Calculations on LaCo3B4O12 in R32 (+3% biaxial strain in the (0001) plane, other dimensions held) with PBEsol yield a hole mass (harmonic mean over directions) of 2.191 m_e, an energy relative to the unstrained cell of 26.54 meV/atom and a mean in-plane stress, positive in tension of 14.94 GPa.